Computed values

The reaction O-[C4H12NSi]* + Hf(OiPr)4 → O-Hf(OiPr)3* + [C4H12NSi]OiPr (Hf(OiPr)4 = tetraisopropoxohafnium) at a full inhibitor layer of bis(dimethylamino)dimethylsilane (bound by SiMe2(NMe2)2 + H* → SiC4H12N* + C2H7N; 2.1 per nm²) on amorphous SiO<sub>2</sub> with 4.1×10¹⁴ OH/cm² (1.45 nm² surface unit cell) was studied in rev-vdW-DF2//r²SCAN+rVV10 (remark: not checked against measurements; an unconfirmed saddle; one patch of a glass that a learned potential made; the slab has a lower form), where its E<sub>TS</sub> − E(separated reactants) equals 0.98 eV and its activation energy E<sub>a</sub> referenced to the adsorbed state equals 1.89 eV.